First-principles data

tetragonal Ba₂MgS₂I₂ (I4/mmm); MGGAC; m_e*: 0.52 m₀